First-principles data

At the LAK on r²SCAN geometries level, a Ga atom (bonded to 5 O; 2.33 Å from the defect) at interstitial H (charge -1; as a hydroxyl; nearest metals Zn at 2.3 Å, Ga at 2.3 Å, In at 2.6 Å, Ga at 2.7 Å and Ga at 3.2 Å) in am-InGaZnO4 (remark: such values missed their lab check; a learned potential made the glass; it may ionize in a larger cell; metals trap two of the electrons, and in HSE06 such forms are almost never as stable as charge +1; includes a lasting rearrangement of the glass; the sign means little, as η is near 1) shows a ⁷¹Ga C_Q of -15.7 MHz.